| Formula | Space group | Case | Method | Remark | ΔE_sub [eV] |
|---|---|---|---|---|---|
| ordered Sc₀.₈₇₅In₀.₁₂₅N | C2/m | Hf dopant on a Sc site (site 4 of 4), 1 of 21 replaced | DFT (PBEsol) | doubtful: it includes the strain energy of another functional's geometry | -0.52 |